First-principles data

According to MACE-MPA-0 (machine-learned potential), GaTaN2O (C2/m) has a frequency of the lowest Γ-point optical mode (negative values denote imaginary frequencies) of -99.87 cm-1.

According to MEAM (force field), AlN (strained +2.25% in shear between [1$\bar{1}$00] and [0001]) has an energy relative to the unstrained structure of 1.135 meV atom⁻¹ and a τ of 1.545 GPa.

At the PBEsol level, a 2D form of Sb$_{4}$S$_{3}$SeTe$_{2}$ (uniaxial strain ε$_{yy}$ = +2.4%, y in-plane and ⊥ shortest lattice vector) shows an energy relative to the unstrained structure of 2.909 meV atom⁻¹ and a uniaxial stress (tension positive) of 1.359 N/m.

According to AM05, GaGe (P63/mmc) has a heat of formation of 0.15 eV atom⁻¹.

According to r²SCAN, ZrTiN$_{2}$ (P4/mmm) (+0.5% uniaxial deformation along [001]) has a DOS near E$_{F}$ (about ±0.2 eV) of 0.416 states/eV per atom.

At the LDA level, In$_{3}$P$_{2}$As (Imm2) shows a bulk modulus of 67 GPa.

At the vdW-DF2 level, GaBN$_{2}$ (Pmm2) shows an electron band mass of 0.52 mₑ.

At the rev-vdW-DF2 level, WMo3Te8 (Imm2) (remark: doubtful) shows a harmonic average of the effective mass of holes over crystal directions of 1.506 mₑ.

According to PBE0, Ta$_{2}$NbSbO$_{10}$ (Amm2) has a theoretical band gap of 5.22 eV.

At the PBE level, Al$_{3}$P$_{2}$As (Pmm2) shows a mean clamped-ion dielectric constant of 8.580.

At the PBE level, Ag$_{2}$IBr (P4/nmm) shows a theoretical band gap of 0.77 eV.

At the HSEsol level, HfZrSi$_{2}$O$_{8}$ (P$\bar{4}$m2) shows a theoretical E$_{g}$ (direct) of 5.162 eV.